When P substituting for O (1-fold site) in Ag3AsO4 (R3c) (1 in 16) is calculated with rMS-RPBEl (remark: doubtful: it includes the strain energy of another functional's geometry), the energy of substitution is 1.48 eV.
When W substituting for Si in Co2FeSi (Fm-3m) (1 in 8) is calculated with r2SCAN, the energy of substitution is 3.16 eV.
We ran optPBE-vdW on the point defect Ga_Sn in SnH2F2 (#4) (1 in 6) (remark: doubtful: it includes the strain energy of another functional's geometry) and found that its energy of substitution is 1.15 eV.
We ran PBEsol on the point defect Sb_Ge in Fe6BGe2 (#189) (1 in 6) and found that its energy of substitution is 1.38 eV.
We ran r2SCAN on Nb substituting for Ru in Sr3CoRuO6 (R-3c) (1 in 4) and found that its energy of substitution is -5.58 eV.
We ran r2SCAN on the point defect Hf_Zr in Zr2PdAl3 (#166) (1 in 8) and found that its energy of substitution is 0.20 eV.
When the point defect Hg_Cd (site 2 of 3) in MgCd7S8 (#156) (1 in 14) is calculated with r2SCAN-L (remark: doubtful: it includes the strain energy of another functional's geometry), the energy of substitution is 1.28 eV.
When the point defect Ga_Al (site 2 of 3) in InAl3B2As6 (#1) (1 in 6) is calculated with PBEsol, the energy of substitution is 0.24 eV.
When the point defect Mg_Au in CaAuBi (#36) (1 in 8) is calculated with HSE06, the energy of substitution is 0.77 eV.
We ran PBEsol on Ir substituting for Ru in RuCoNi2Al4 (P4/mmm) (1 in 4) and found that its energy of substitution is -0.32 eV.
When In substituting for Sn in Au5Ag5Sn2 (C2/m) (1 in 6) is calculated with HSE06, the energy of substitution is -0.34 eV.
When the point defect N_O (site 2 of 3) in melilite-type Sr2MnGe2O7 (1 in 28) is calculated with r2SCAN+rVV10 (remark: doubtful: it includes the strain energy of another functional's geometry), the energy of substitution is 4.63 eV.
When the point defect Ru_Ir (site 2 of 3) in CrIr5 (#123) (1 in 45) is calculated with HSE06, the energy of substitution is -0.06 eV.
When the point defect Mo_Ta (site 2 of 2) in TaNbP2 (#5) (1 in 9) is calculated with PBEsol, the energy of substitution is 0.55 eV.
When the point defect Cd_Ca in Ca2MnPd3As4 (#115) (1 in 8) is calculated with PET-OMat-S (machine-learned potential), the energy of substitution is 2.68 eV.
We ran PBEsol on Si substituting for In (site 1 of 2) in InAlN2 (Pmm2) (1 in 12) and found that its energy of substitution is -2.39 eV.